| Compound | Space group | Theory | Result | experiment |
|---|---|---|---|---|
| K2ZnNiF6 | Fm-3m | r2SCAN+U | splitting between the top valence band and the next same-spin band 0.42 eV | - |
| Nd3Co13B2 | P6/mmm | r2SCAN | Drude plasma energy ħΩ_p 2.98 eV; root-mean-square Fermi velocity 2.34 ×10⁵ m/s; ρλ 16.9 ×10⁻¹⁶ Ω m²; lowest plasma frequency ωp 2.89 eV; largest intraband plasma frequency 3.15 eV; product of resistivity and electron mean free path along the most favourable axis 15.2 ×10⁻¹⁶ Ω m² | - |
| tetragonal BiO2 | I41/amd | r2SCAN | calculated energy gap 0.00 eV | BiO2 (monoclinic, C2/c): optical gap = 2.0 eV (powder, UV-Vis diffuse reflectance) |
| orthorhombic MnRhSi | Pnma | r2SCAN | magnetization M 1.28 μB per atom | - |
| orthorhombic Ti3B4 | Immm | r2SCAN | free-carrier plasma energy without interband screening 4.09 eV; lowest bare plasma energy over all polarisations 3.28 eV; energy of the lowest plasmon mode 7.86 eV; solar absorptance of an opaque sample 48 %; visible light transmittance of a 10 nm film 25 %; width of the energy range where the principal components of Re ε differ in sign 0.00 eV | - |
| orthorhombic Fe2Pt5Ge | Pbam | HSE06 | calculated energy gap 0.00 eV | - |
| orthorhombic Yb(CO3)(OH) | P212121 | r2SCAN shifted to the HSE06 gap | refractive index n (λ → ∞) 1.71; high-frequency relative permittivity 2.94; index of refraction n for 589 nm light 1.73; long-wavelength Δn 0.045; optical anisotropy Δn (589 nm) 0.044; Abbe number 47 | - |
| C14H18N2O5 | P-1 | r2SCAN+rVV10 | electron effective mass m* 4.50 m0 | - |
| rhombohedral KZnP3O9 | R3 | HSE06 | calculated energy gap 7.10 eV | - |
| tetragonal Li2CuTaSe4 | P-42m | r2SCAN+rVV10 shifted to the HSE06 gap | refractive index n (λ → ∞) 2.21; high-frequency relative permittivity 4.90; index of refraction n for 589 nm light 2.35; long-wavelength Δn 0.153; optical anisotropy Δn (589 nm) 0.191; Abbe number 11 | - |
| rhombohedral Ba3Pd7Al2 | R-3m | r2SCAN | lightness in the CIE L*a*b* color space 76; a* value 1; b* (CIELAB color) 0.00; C*ab 1 | - |
| tetragonal Sc2PdPt3Si4 | P-4m2 | r2SCAN | PDOS(EF) of scandium 3d orbitals per eV per atom of Sc 0.82; PDOS(EF) of palladium 4d orbitals per eV per atom of Pd 0.45; PDOS(EF) of platinum 5d orbitals per eV per atom of Pt 0.27; PDOS(EF) of silicon 3p orbitals per eV per atom of Si 0.33 | - |
| rhombohedral LaIrSi2 | R-3m | r2SCAN | number of electrons in occupied 5d states per La atom 2.3; band center ε_5d − EF of occupied La states -2.45 eV; number of electrons in occupied 4f states per La atom 0.2; band center ε_4f − EF of occupied La states -1.81 eV; number of electrons in occupied 5d states per Ir atom 8.1; band center ε_5d − EF of occupied Ir states -3.42 eV | - |
| monoclinic Sr2AgAu6Ge | C2/m | r2SCAN | mean Bader basin volume V_Bader of Sr 20.1 Å^3; mean Bader basin volume V_Bader of Ag 21.1 Å^3; mean Bader basin volume V_Bader of Au 26.2 Å^3; mean Bader basin volume V_Bader of Ge 18.1 Å^3 | - |
| tetragonal Ti5VMn4 | P4/mmm | r2SCAN | ε″ (interband, 3 eV) 19; ε″ (interband, 5 eV) 8.6 | - |
| CuAgAu | C2/m | r2SCAN | ε″ (interband, 0.5 eV) 81; ε″ (interband, 0.75 eV) 44; ε″ (interband, 1 eV) 19; ε″ (interband, 1.25 eV) 8.2; ε″ (interband, 1.5 eV) 4.2; ε″ (interband, 2 eV) 4.4 | - |